Computed values

At the a mean-field microkinetic model on RPBE//rev-vdW-DF2 (worse than guessing on published processes) level, thermal ALD of Mo on Mo(111) from MoCl5, then CH3OH (doses: 10 Pa for 2 s then 100 Pa for 10 s, with 5 s purges) (remark: this model missed its lab check; saturation is unsure, as dense layers rebuild the surface; etching; that may be false, as this functional puts deposition too far uphill) shows a net Mo GPC at 200 °C of -2.0 atoms/nm² and a net Mo GPC at 300 °C of -2.7 atoms/nm². According to HSE06 on r2SCAN geometries, an O atom (bonded to 2 Ga and 2 Zn; 3.95 Å from the defect) at interstitial H (charge -1; as a hydroxyl; nearest metals Ga at 2.2 Å, Ga at 2.3 Å, Ga at 2.6 Å, Zn at 2.7 Å and Ga at 2.8 Å) in a-InGaZnO4 cooled at a rate of 270 × 10¹² K/s (remark: such values missed their lab check; a learned potential made the glass; metals trap two of the electrons, and in HSE06 such forms are almost never as stable as charge +1; includes a lasting rearrangement of the glass) has a ¹⁷O C_Q of 2.71 MHz. According to r2SCAN+rVV10, CaTiO3 perovskite with 1 Ti on Ca sites and 1 calcium vacancy per 8 f.u. (most stable of the configurations tested, unstressed) (remark: not checked against measurements) has an energy relative to 0.75 perovskite CaTiO3 + 0.375 rutile TiO2 of 201.5 meV per formula unit. At the B2GP-PLYP-D3(BJ)//ωB97X-D3(BJ) level, the gas-phase EI fragmentation pathway SeO2Br + e⁻ → SeOBr + O⁺ + 2e⁻ (remark: not checked against measurements) shows a reaction threshold energy from thermochemistry at 0 K of 16.09 eV. At the PBEsol + Landauer transport level, fcc Cu [110]-tilt asymmetric GB (0 0 1)/(-2 2 1) (70.5°) (remark: the same calculation in r2SCAN missed its lab check; a lower structure may exist) shows a RA product of 0.122 fΩ m², an average electron reflection coefficient, incident from the (0 0 1) grain of 11.2 %, an average electron reflection coefficient, incident from the (-2 2 1) grain of 13.0 % and a Landauer G/A of 0.9886 ×10¹⁵ S/m². According to PBE0-D3(BJ)//ωB97X-D3(BJ), the gas-phase dissociative ionization e⁻ + MnMe → Mn⁺ + CH3 + 2 e⁻ (remark: not checked against measurements; a ground state's spin is unsure) has a reaction threshold energy from thermochemistry at 0 K of 8.67 eV. At the HSE06 on r2SCAN geometries level, an In atom (bonded to 6 O; 3.12 Å from the defect) at interstitial H (charge +1; as a hydroxyl; nearest metals In at 2.8 Å, Ga at 2.9 Å, In at 2.9 Å, In at 3.1 Å and In at 3.1 Å) in amorphous In-Ga oxide (In:Ga = 3:1) (remark: such values missed their lab check, which had only other elements; a learned potential made the glass; includes a lasting rearrangement of the glass) shows a C_Q(¹¹⁵In) of 265 MHz. According to TASK, lutetium nickel carbide (LuNiC2) [Amm2] (remark: not checked against measurements; the lattice has imaginary phonons at 295 K in one or more functionals) has a Fermi surface area (both spin channels included) of 14.7 Å⁻², a Fermi velocity averaged over the Fermi surface of 5.34 ×10⁵ m/s and a N(EF) of 0.209 states/(eV atom).